formula & symmetry & theory & lowest ω_opt(Γ) (< 0 if imaginary) [cm^-1] & average high-frequency dielectric constant & orientationally averaged refractive index in the long-wavelength limit \\
\hline
CaBa4Se3S2 & Cm & DFT (r2SCAN) & -73.53 & 4.681 & 2.164 \\